compound & space group & case & method & remark & result \\
\hline
Al3Sc & Pm-3m & Ta on Sc's site at the coherent twin boundary on (111), a mirror twin, relative to its site in the bulk & r2SCAN (VASP) & not checked against measurements; the reference site may not be converged & site energy at 0.0 Å from the fault center with 12 Al neighbors 0.100 eV; site energy at 2.3 Å from the fault center with 12 Al neighbors 0.015 eV; site energy at 4.7 Å from the fault center with 12 Al neighbors 0.045 eV \\
SiC & #186 & substitutional In on the Si site at the (3,1) single Shockley stacking fault on the (0001) plane, polytype 4H, Zhdanov indices listed towards the silicon face, defect charge -1, with respect to its bulk h site on whichever side of the polar fault is lower in energy & r2SCAN (VASP) & not checked against measurements; uncertain by about 0.005 eV from the potential step across the fault & site energy E$_{site}$ in cubic (ABC) stacking at a distance of 0.9 Å from the central plane of the fault in the anion-face direction 0.026 eV; site energy at 1.6 Å from the fault center toward the cation face (hexagonal stacking) -0.068 eV; site energy E$_{site}$ in cubic (ABC) stacking at a distance of 3.5 Å from the central plane of the fault in the anion-face direction 0.048 eV; site energy at 4.1 Å from the fault center toward the cation face (hexagonal stacking) -0.052 eV; site energy E$_{site}$ in cubic (ABC) stacking at a distance of 13.5 Å from the central plane of the fault in the anion-face direction 0.044 eV \\
GaAs & #216 & Sc substituting for Ga at the (111) coherent twin boundary, rotation twin, q = 0, ΔE = E(defect at twin) − E(defect in bulk) & PBEsol on rescaled r2SCAN geometries (VASP) & not checked against measurements & relative defect energy ΔE at a hexagonal (h) site 1.2 Å from the fault mid-plane towards the anion-polar face -0.062 eV; site energy at 2.0 Å from the fault center toward the cation face (cubic stacking) -0.060 eV \\
GaP & F-43m & Sn on P's site at the antiphase boundary on (110), after sliding sideways from the ideal structure, charge -1, relative to its site in the bulk & HSE06 on r2SCAN geometries (VASP) & not checked against measurements; the reference site may not be converged & E$_{site}$ at d = 1.0 Å from the fault center (neighbors: 1 P, 3 Ga) -0.595 eV; site energy at 2.9 Å from the fault center with 4 Ga neighbors 0.141 eV \\
Ge & Fd-3m & interstitial Pd at the extrinsic stacking fault on (111), charge 0, relative to its lowest site in the bulk & r2SCAN (VASP) & not checked against measurements & site energy at 0.1 Å from the fault center with 6 Ge neighbors -0.010 eV; site energy at 1.8 Å from the fault center with 6 Ge neighbors -0.105 eV; site energy at 4.7 Å from the fault center with 6 Ge neighbors -0.106 eV; site energy at 8.6 Å from the fault center with 6 Ge neighbors 0.018 eV; site energy at 9.9 Å from the fault center with 6 Ge neighbors 0.009 eV; site energy at 10.3 Å from the fault center with 4 Ge neighbors 0.085 eV \\
InSb & #216 & Sb-site As at the (111) ISF, charge state 0, relative to its bulk site & PBEsol on rescaled r2SCAN geometries (VASP) & not checked against measurements & relative defect energy ΔE at a hexagonal (h) site 0.5 Å from the fault mid-plane towards the anion-polar face 0.011 eV; site energy at 3.3 Å from the fault center toward the cation face (hexagonal stacking) 0.009 eV; site energy E$_{site}$ in cubic (ABC) stacking at a distance of 4.3 Å from the central plane of the fault in the anion-face direction 0.008 eV \\
InP & #216 & In-site Ti at the (111) ISF, q = +1, with respect to the same defect in the bulk on the polar fault's low-energy side & HSE06 on r2SCAN geometries (VASP) & not checked against measurements; uncertain by about 0.005 eV from the potential step across the fault & site energy at 0.4 Å from the fault center toward the cation face (hexagonal stacking) -0.028 eV; relative defect energy ΔE at a hexagonal (h) site 3.0 Å from the fault mid-plane towards the anion-polar face -0.010 eV \\
AlP & #216 & P-site Sb at the (111) ISF, charge state 0, relative to its bulk site & PBEsol on rescaled r2SCAN geometries (VASP) & not checked against measurements & relative defect energy ΔE at a hexagonal (h) site 0.4 Å from the fault mid-plane towards the anion-polar face -0.020 eV; site energy at 2.8 Å from the fault center toward the cation face (hexagonal stacking) -0.014 eV \\
Au & #225 & Au-site Sn at the (111) ISF, referenced to the corresponding site in the bulk crystal & PBEsol on rescaled r2SCAN geometries (VASP) & not checked against measurements & E$_{site}$ at d = 1.2 Å from the fault center (hexagonal layer) -0.121 eV; site energy at 3.6 Å from the fault center (cubic stacking) -0.060 eV \\
Al & #225 & Al-site Mg at the (111) ISF, referenced to the corresponding site in the bulk crystal & r2SCAN (VASP) & not checked against measurements & E$_{site}$ at d = 1.2 Å from the fault center (hexagonal layer) -0.034 eV; site energy at 3.5 Å from the fault center (cubic stacking) -0.024 eV; site energy at 5.8 Å from the fault center (cubic stacking) 0.022 eV; site energy at 10.4 Å from the fault center (cubic stacking) -0.002 eV \\
Ru & #194 & indium impurity atom on the (0001) facet, unreconstructed, B-type step (close-packed, triangular microfacet) on the vicinal (01$\bar{1}$9) surface, mean terrace width 10.5 Å, alternating A and B steps, one In per 8.1 Å of step edge, relative to In substituting for a surface-layer Ru atom at the terrace centre & DFT (PBEsol) & not checked against measurements & relative energy of the solute on a step-edge Ru lattice site -0.26 eV; E$_{site}$ (solute replacing top-layer Ru at the step foot) 1.63 eV; site energy as a step-attached adatom (extra Ru atom referenced to the bulk) 0.06 eV; site energy of the solute adsorbed on the terrace, with a bulk reservoir for the extra ruthenium atom 0.74 eV \\
Si & Fd-3m & interstitial Ar at the extrinsic stacking fault on (111), charge 0, relative to its lowest site in the bulk & r2SCAN (VASP) & not checked against measurements & site energy at 0.4 Å from the fault center with 4 Si neighbors 0.032 eV; site energy at 1.3 Å from the fault center with 1 Si neighbors -0.072 eV; site energy at 3.1 Å from the fault center with 6 Si neighbors -1.728 eV; site energy at 13.0 Å from the fault center with 4 Si neighbors 0.001 eV; site energy at 14.6 Å from the fault center with 1 Si neighbors 0.228 eV \\
AlSb & #216 & Al-site As at the (111) ISF, charge state 0, relative to its bulk site & HSE06 on r2SCAN geometries (VASP) & not checked against measurements & site energy at 0.5 Å from the fault center toward the cation face (hexagonal stacking) -0.116 eV; relative defect energy ΔE at a hexagonal (h) site 3.1 Å from the fault mid-plane towards the anion-polar face -0.030 eV \\
Ag & #225 & Ag-site Pt at the (111) ISF, referenced to the corresponding site in the bulk crystal & RPBE on rescaled r2SCAN geometries (VASP) & not checked against measurements & E$_{site}$ at d = 1.2 Å from the fault center (hexagonal layer) 0.019 eV; site energy at 3.6 Å from the fault center (cubic stacking) 0.007 eV; site energy at 5.9 Å from the fault center (cubic stacking) -0.001 eV \\